Calculations on Ga3PdBa2 (Fmmm) with DFT-r2SCAN yield a density of 5.810 g/cm³, a lattice constant a of 8.976 Å, a lattice constant b of 10.01 Å and a mean distance from the Ba site to its 12 nearest neighbours of 3.573 Å. Calculations on ZrHf2Sr2O8 (C2/m) with DFT-r2SCAN yield a density of 6.312 g/cm³, a mean distance to the nearest neighbour of 2.126 Å, a lattice constant a of 11.87 Å, a lattice constant b of 6.492 Å, a lattice constant c of 5.488 Å and a β of the conventional cell of 110.8 °. Calculations on WN (P6_3mc) with DFT-r2SCAN yield a density of 13.97 g/cm³, a mean distance to the nearest neighbour of 1.999 Å, a lattice constant a of 2.903 Å, a lattice constant c of 6.445 Å and a shortest distance from W to another atom of 1.999 Å. Measurements on WN (phase not stated) find a density of 15940 kg/m³, or 15.94 g/cm³. Calculations on Ga6Hf5 (Cmmm) with DFT-r2SCAN yield a density of 10.94 g/cm³, a mean distance to the nearest neighbour of 2.581 Å, a lattice constant a of 3.825 Å, a lattice constant b of 27.37 Å, a lattice constant c of 3.802 Å and a mean distance from the Hf site to its first shell of neighbours of 3.129 Å. Calculations on C12H10Se2 (P2_1/c) with HSE06+D3 yield a density of 1.799 g/cm³, a mean distance to the nearest neighbour of 1.211 Å, a lattice constant a of 9.798 Å, a lattice constant b of 5.703 Å, a lattice constant c of 12.89 Å and a β of the conventional cell of 126.9 °. Calculations on Cu4CoSr (P-6m2) with DFT-r2SCAN yield a density of 7.122 g/cm³, a mean distance to the nearest neighbour of 2.573 Å, a lattice constant a of 5.230 Å, a lattice constant c of 3.945 Å and a mean distance from the Co site to its 6 nearest neighbours of 2.483 Å. Calculations on Pd2NpSi2 (I4/mmm) with DFT-PBEsol yield a density of 10.25 g/cm³, a mean distance to the nearest neighbour of 2.512 Å, a lattice constant a of 3.992 Å, a lattice constant c of 10.29 Å and a mean distance from the Pd site to its 4 nearest neighbours of 2.449 Å. Calculations on Al2Ga2BP5 (R3m) with DFT-r2SCAN yield a density of 3.194 g/cm³, a mean distance to the nearest neighbour of 2.241 Å, a lattice constant a of 3.745 Å, a lattice constant c of 46.12 Å and a mean distance from the P site to its first shell of neighbours of 2.295 Å.